First-principles data

1. a-HfO2 slab with 6.7 surface OH per nm², reaction O-[C3H9Si]* + ZrCp(NMe2)3 → O-Zr(C5H5)(NMe2)2* + [C3H9Si]NMe2 (ZrCp(NMe2)3 = (cyclopentadienyl)tris(dimethylamido)zirconium) at a full inhibitor layer of (dimethylamino)trimethylsilane (bound by SiMe3(NMe2) + H* → SiC3H9* + C2H7N; 2.5 per nm²), less one molecule per cell,, 1.19 nm² of surface per supercell: optB88-vdW//r2SCAN+rVV10 (remark: not checked against measurements; from a constrained structure, not a true saddle; one patch of a glass that a learned potential made) transition-state energy relative to the separated reactants 0.52 eV, barrier height measured from the adsorbed state 1.96 eV